Simulation summary

| Formula | Symmetry | Case | Method | Remark | Result |
|---|---|---|---|---|---|
| BaEr₂Se₄ | Pnma | - | r2SCAN and r2SCAN+rVV10 | - | static εr 14.3 |
| Ag₂TeS | Cmc2₁ | - | HSE06 + SOC | - | intrinsic carrier concentration ni at T = 300 K 3e+19 cm^-3; intrinsic carrier concentration ni at T = 600 K 4.9e+19 cm^-3; intrinsic carrier concentration ni at T = 900 K 7.6e+19 cm^-3 |
| BaTi2O5 | C2 | electrons | r2SCAN + SOC | - | Seebeck coefficient S at T = 900 K and doping concentration 1e+18 cm⁻³ -674 μV K⁻¹; Seebeck coefficient S at T = 900 K and doping concentration 1e+19 cm⁻³ -476 μV K⁻¹; Seebeck coefficient S at T = 900 K and doping concentration 1e+20 cm⁻³ -281 μV K⁻¹; Seebeck coefficient S at T = 900 K and doping concentration 1e+21 cm⁻³ -110 μV K⁻¹ |
| Sn(AsO₄)F | Pnma | electron transport | HSE06 + SOC | - | Seebeck coefficient S at T = 900 K and doping concentration 1e+18 cm⁻³ -512 μV K⁻¹; Seebeck coefficient S at T = 900 K and doping concentration 1e+19 cm⁻³ -316 μV K⁻¹; Seebeck coefficient S at T = 900 K and doping concentration 1e+20 cm⁻³ -139 μV K⁻¹ |
| Cs₂H₆TeO₆Cl₂ | P2₁/c | holes | HSE06 + SOC | The holes are so heavy that they may hop rather than move in bands, which the calculation assumes | Seebeck coefficient S at T = 300 K and doping concentration 1e+18 cm⁻³ 766 μV K⁻¹; Seebeck coefficient S at T = 300 K and doping concentration 1e+19 cm⁻³ 568 μV K⁻¹; Seebeck coefficient S at T = 300 K and doping concentration 1e+20 cm⁻³ 369 μV K⁻¹; Seebeck coefficient S at T = 300 K and doping concentration 1e+21 cm⁻³ 168 μV K⁻¹ |
| indium monofluoride | P4/nmm | electron transport | r2SCAN + SOC | The undoped crystal's own electrons and holes change the coefficient by 10 μV/K or more up to 10²⁰ per cm³ at 300 K, up to 10²¹ at 600 K and up to 10²¹ at 900 K, and the second set's often at heavier doping and lower temperature too. Those values hang on the overlap, and on giving electrons and holes the same relaxation time. r2SCAN can close a real gap. HSE06 gives these bands no gap | Seebeck coefficient S at T = 300 K and doping concentration 1e+18 cm⁻³ -7 μV K⁻¹; Seebeck coefficient S at T = 300 K and doping concentration 1e+19 cm⁻³ -7 μV K⁻¹; Seebeck coefficient S at T = 300 K and doping concentration 1e+20 cm⁻³ -8 μV K⁻¹; Seebeck coefficient S at T = 300 K and doping concentration 1e+21 cm⁻³ -9 μV K⁻¹ |
| TiNiGe | Pnma | - | HSE06 + SOC | - | undoped electrical conductivity over relaxation time at 300 K 19 ×10¹⁸ per Ω m s; undoped electrical conductivity over relaxation time at 600 K 23 ×10¹⁸ per Ω m s; undoped electrical conductivity over relaxation time at 900 K 29 ×10¹⁸ per Ω m s |
| Cs2Ba2(CO3)3 | I213 | - | r²SCAN | signs depend on the cell's orientation | ionic Pockels coefficient r41 -0.36 pm/V |
| CdBeO₂ | I4̄2d | temperature: 600 K | r²SCAN | - | lattice contribution to the thermal conductivity parallel to a 4.4 W m-1 K-1; lattice thermal conductivity κl in the b direction 4.4 W m-1 K-1; lattice thermal conductivity along the c axis 4.1 W m-1 K-1 |
| TaPd | P4/nmm | - | r²SCAN | - | mean αL (1000 K) 7.6 ppm/K; mean αL (1300 K) 7.7 ppm/K |
| SrCa₂(TeO₃)₃ | P2₁ | - | r²SCAN | - | elastic constant C46 -2.2 GPa |
| SrYCuSe2S | Cmcm | at 300 K | r²SCAN | - | phonon thermal conductivity in the a direction inside one 100 nm grain 2.4 W m-1 K-1; phonon thermal conductivity in the b direction inside one 100 nm grain 0.99 W m-1 K-1; grain-interior phonon thermal conductivity parallel to c at 100 nm grain size 1.4 W m-1 K-1 |
| Zr₆RuTe₂ | P6̄2m | - | r²SCAN | - | ħω_max 28 meV |
| NiV2Te2O10 | P-1 | at 600 K | r2SCAN+U | - | lattice contribution to the thermal conductivity parallel to a 2.2 W m-1 K-1; lattice thermal conductivity κl in the b direction 3.0 W m-1 K-1; lattice thermal conductivity along the c axis 2.3 W m-1 K-1 |
| Pb₆Se₅ | C2/m | - | r2SCAN+rVV10 | - | first-neighbor distance r(Pb–Se) 3.02 Å |
| AuSc₃O₆ | P1̄ | temperature: 600 K | r²SCAN | - | phonon frequency below which 50% of the heat is carried 72 1/cm; phonon frequency below which 90% of the heat is carried 336 1/cm |
| CaHg₂ | P6/mmm | - | r²SCAN | - | electron–phonon coupling constant λ 0.48; partial λ of the lowest three phonon branches relative to λ_tot 65 %; superconducting transition temperature 0.32 K; anisotropic superconducting transition temperature 0.64 K; McMillan Tc 0.39 K; Allen-Dynes superconducting critical temperature 0.39 K |
| BeCN₂ | I4̄m2 | holes | HSE06 + SOC | - | Seebeck coefficient S at T = 600 K and doping concentration 1e+18 cm⁻³ 688 μV K⁻¹; Seebeck coefficient S at T = 600 K and doping concentration 1e+19 cm⁻³ 490 μV K⁻¹; Seebeck coefficient S at T = 600 K and doping concentration 1e+20 cm⁻³ 294 μV K⁻¹; Seebeck coefficient S at T = 600 K and doping concentration 1e+21 cm⁻³ 118 μV K⁻¹ |
| BaAg2GeS4 | I222 | - | r²SCAN | - | position of the strongest infrared absorption band 382 1/cm; integrated intensity of the strongest infrared absorption band 355 km/mol; total infrared intensity 1993 km/mol; maximum polar-mode LO frequency ωLO 404 1/cm |
| ZnGaSnSb₃ | Imm2 | - | r2SCAN+rVV10 | - | pressure derivative of the highest mode frequency 6.2 cm-1/GPa; mode gamma of the highest-energy phonon 1.47; minimum Grüneisen coefficient of vibrational modes with wavenumbers of at least 50 cm-1 -1.2; incompressibility 51 GPa |
| InAlSnF6 | Cm | - | r2SCAN and r2SCAN+rVV10 | - | static εr 18.0 |
| β-cobalt(II) sulfate | - | temperature: 600 K | r2SCAN+U | - | lattice contribution to the thermal conductivity parallel to a 2.0 W m-1 K-1; lattice thermal conductivity κl in the b direction 1.6 W m-1 K-1; lattice thermal conductivity along the c axis 1.5 W m-1 K-1 |
| Ag2SiO3 | P212121 | - | r²SCAN | signs depend on the cell's orientation | r52 (electronic contribution) -0.05 pm/V; r41 (electronic contribution) -0.05 pm/V; r63 (electronic contribution) -0.05 pm/V |
| GeSb2Se4 | R3m | - | HSE06 + SOC | - | intrinsic a-axis conductivity normalised by the relaxation time τ at 300 K 0.41 ×10¹⁸ per Ω m s; intrinsic a-axis conductivity normalised by the relaxation time τ at 600 K 1.9 ×10¹⁸ per Ω m s; intrinsic a-axis conductivity normalised by the relaxation time τ at 900 K 4.4 ×10¹⁸ per Ω m s; c-axis electrical conductivity per relaxation time σ/τ of the undoped material at 300 K 0.16 ×10¹⁸ per Ω m s; c-axis electrical conductivity per relaxation time σ/τ of the undoped material at 600 K 0.69 ×10¹⁸ per Ω m s; c-axis electrical conductivity per relaxation time σ/τ of the undoped material at 900 K 1.7 ×10¹⁸ per Ω m s |